DFT results

| Compound | Space group | System | Functional | Result |
|---|---|---|---|---|
| ZrSiO4 | I41/amd | Bi substituting for Si, 1 in 8 | HSE06 hybrid DFT | lattice constant a 6.650 Å; lattice constant c 6.123 Å; mean distance from the doped site to its 4 nearest neighbours 2.019 Å; change in volume per atom 3.660 % |
| WO3 | P4/nmm | Ti substituting for W, 12.5% Ti | r2SCAN meta-GGA | lattice constant a 5.324 Å; lattice constant c 3.936 Å; mean distance from the doped site to its 5 nearest neighbours 1.903 Å; change in volume per atom 0.053 % |
| cubic F6ScV | Fm-3m, #225 | - | r2SCAN meta-GGA | lattice constant a 7.882 Å |
| PdTeO3 | P21/m | N substituting for O (3-fold site), 1 in 18 | r2SCAN+rVV10 | lattice constant a 3.873 Å; lattice constant b 6.253 Å; lattice constant c 6.434 Å; mean distance from the doped site to its 3 nearest neighbours 1.949 Å; change in volume per atom 0.353 % |
| Al3Ta2 | - | (100) slab, with a thickness of about 9 Å | DFT (PBEsol) | lattice constant a 5.293 Å; lattice constant b 7.091 Å; mean distance to the nearest neighbour 2.652 Å; height between the outermost atoms 8.407 Å |
| monoclinic Co2FeNPd | P2/m, #10 | nitrogen-site sulfur (SN), site fraction 1/6 | DFT (PBEsol) | lattice constant a 3.784 Å; lattice constant b 3.791 Å; lattice constant c 3.851 Å; mean distance from the doped site to its 6 nearest neighbours 2.062 Å; change in volume per atom 3.974 % |
| wolframite-type MgMoO4 | P2/c, #13 | - | r2SCAN meta-GGA | lattice constant a 4.683 Å; lattice constant b 5.693 Å; lattice constant c 4.888 Å; density 4.696 g/cm³; mean distance to the nearest neighbour 1.858 Å; mean distance from Mg to its 6 nearest neighbours 2.091 Å |
| monoclinic CuSb2Ti5 | C2/c, #15 | - | r2SCAN meta-GGA | lattice constant a 11.59 Å; lattice constant b 10.40 Å; lattice constant c 5.122 Å |
| tetragonal AgGaV | P4/nmm, #129 | vanadium-site molybdenum (Mo_V), site fraction 1/8 | r2SCAN meta-GGA | lattice constant a 3.131 Å; lattice constant c 9.347 Å; mean distance from the doped site to its 9 nearest neighbours 2.623 Å; change in volume per atom 0.825 % |
| triclinic C2Hf3N5Nb4 | P1, #1 | nitrogen-site oxygen (ON) (site 3 of 5), site fraction 1/10 | r2SCAN meta-GGA | lattice constant a 3.155 Å; lattice constant b 7.135 Å; lattice constant c 7.878 Å; mean distance from the doped site to its 6 nearest neighbours 2.347 Å; change in volume per atom 0.328 % |
| monoclinic AsGaIn2P2 | Cm, #8 | - | r2SCAN meta-GGA | lattice constant a 13.65 Å; lattice constant b 4.100 Å; lattice constant c 5.837 Å |
| HfTiPd4Al2 | P-6m2 | Si substituting for Al, 1 in 8 | r2SCAN meta-GGA | lattice constant a 4.225 Å; lattice constant c 8.394 Å; mean distance from the doped site to its 6 nearest neighbours 2.514 Å; change in volume per atom -0.481 % |
| tetragonal MoTa5 | P4/mmm, #123 | - | r2SCAN meta-GGA | lattice constant a 3.263 Å; lattice constant c 9.905 Å; density 15.76 g/cm³; mean distance to the nearest neighbour 2.814 Å; shortest distance between two atoms 2.787 Å |
| monoclinic Mo2Sb3 | C2/m, #12 | antimony-site tin (SnSb) (site 3 of 3), site fraction 1/18 | r2SCAN meta-GGA | lattice constant a 14.52 Å; lattice constant b 3.410 Å; lattice constant c 10.45 Å; mean distance from the doped site to its 5 nearest neighbours 2.821 Å; change in volume per atom -0.071 % |
| tetragonal AgAlCu2S4 | I-42m, #121 | aluminum-site nickel (NiAl), site fraction 1/4 | r2SCAN meta-GGA | lattice constant a 5.416 Å; lattice constant c 10.27 Å; mean distance from the doped site to its 4 nearest neighbours 2.143 Å; change in volume per atom -1.653 % |
| W2Co3Ni3 | R32 | - | r2SCAN meta-GGA | lattice constant a 6.702 Å; lattice constant c 7.188 Å; density 12.84 g/cm³; mean distance to the nearest neighbour 2.347 Å; mean distance from Ni to its 14 nearest neighbours 2.639 Å |
| MgCd2Hg2S5 | Imm2 | - | r2SCAN meta-GGA | lattice constant a 4.148 Å; lattice constant b 4.149 Å; lattice constant c 29.13 Å |
| Sn2PtS2Se4 | P3m1 | Bi substituting for S (next to 3 Pt), 1 in 8 | r2SCAN+rVV10 | lattice constant a 3.770 Å; lattice constant c 17.34 Å; mean distance from the doped site to its 3 nearest neighbours 2.738 Å; change in volume per atom 0.726 % |
| monoclinic Cd2HgSe2Te | Cm, #8 | selenium-site phosphorus (PSe) (next to 2 Cd and 2 Hg), site fraction 1/12 | r2SCAN meta-GGA | lattice constant a 14.70 Å; lattice constant b 4.424 Å; lattice constant c 6.279 Å; mean distance from the doped site to its 4 nearest neighbours 2.481 Å; change in volume per atom -0.938 % |
| rhombohedral Au2Cu3 | R-3m, #166 | - | r2SCAN meta-GGA | lattice constant a 4.886 Å; lattice constant c 10.79 Å |
| rhombohedral CoO6Sc2Sn | R3, #146 | oxygen-site phosphorus (PO) (site 1 of 2), site fraction 1/24 | r2SCAN meta-GGA | lattice constant a 5.382 Å; lattice constant c 14.35 Å; mean distance from the doped site to its 4 nearest neighbours 2.380 Å; change in volume per atom 2.953 % |
| K2H6PbO6 | R-3 | S substituting for O, 1 in 24 | HSE06 hybrid DFT | lattice constant a 7.007 Å; lattice constant c 12.46 Å; mean distance from the doped site to its nearest neighbour 1.974 Å; change in volume per atom 4.913 % |
| orthorhombic AlAs3Ga2 | C2221, #20 | gallium-site silicon (SiGa) (site 1 of 2), site fraction 1/8 | r2SCAN meta-GGA | lattice constant a 5.711 Å; lattice constant b 16.82 Å; lattice constant c 5.705 Å; mean distance from the doped site to its 4 nearest neighbours 2.406 Å; change in volume per atom 0.131 % |
| KHfO3 | C2/m | - | HSE06 hybrid DFT | lattice constant a 11.06 Å; lattice constant b 4.116 Å; lattice constant c 7.209 Å; density 6.185 g/cm³; mean distance to the nearest neighbour 2.028 Å; β of the conventional cell 119.7 ° |